First-principles data

A Zn atom (bonded to 5 O; to 4 O without the defect; 2.38 Å from the defect) at an O vacancy holding two H (charge +2; as one H on metal and a hydroxyl; the missing O was bonded to 2 In, 1 Ga and 1 Zn; nearest metals Zn at 2.0 Å, Ga at 2.1 Å, In at 2.6 Å, In at 2.7 Å and Ga at 3.3 Å) in amorphous InGaZnO4 of low density (4.75 g/cm³) was studied in r²SCAN (remark: not checked against measurements; a learned potential made the glass; without the cell's charged background, about 0.2 eV higher per unit of positive charge; with the core hole its sign may differ), where its ΔEB(Zn 1s, initial state) with respect to the pristine-film Zn average equals 0.02 eV and its Zn 1s binding energy shift in the initial-state approximation, relative to the same atom without the defect equals -0.04 eV.